DFT results

We ran DD-PBE0 on HSE06 geometries on C on Si's site next to interstitial H in zinc-blende SiGe (space group F-43m) (an ordered alloy, charge 0, spin 1/2, about C3v symmetry, nucleus: Ge with 4 Si at 2.39 to 2.40 Å, 7.54 Å from the atom with the most spin, mean of 3 alike) (remark: the isotropic part lacks core polarization) and found that its isotropic ⁷³Ge hyperfine coupling a is -3.54 MHz and its axial ⁷³Ge hyperfine coupling b (A∥ = a + 2b) is -0.31 MHz.
We ran DD-PBE0 on HSE06 geometries on the point defect N_Ge in diamond-cubic germanium (at the measured lattice, charge 0, spin 1/2, about C3v symmetry, nucleus: Ge with 1 N at 2.12 Å and 3 Ge at 2.49 to 2.50 Å, with the most spin, mean of 3 alike) (remark: probably depends on the cell's size; sensitive to the k-mesh; the isotropic part lacks core polarization) and found that its isotropic ⁷³Ge hyperfine coupling a is -51.7 MHz and its axial ⁷³Ge hyperfine coupling b (A∥ = a + 2b) is -2.59 MHz.
When the (V_O–V_O) defect complex in hexagonal germanium dioxide (charge +1, spin 1/2, about C1 symmetry, nucleus: Ge with 3 O at 1.76 to 1.77 Å and 1 Ge at 2.56 Å, 2.56 Å from the atom with the most spin) is calculated with DD-PBE0 on HSE06 geometries (remark: this charge is never the stable one; the isotropic part lacks core polarization), the isotropic ⁷³Ge hyperfine coupling a is -258 MHz and the axial ⁷³Ge hyperfine coupling b (A∥ = a + 2b) is -8.49 MHz.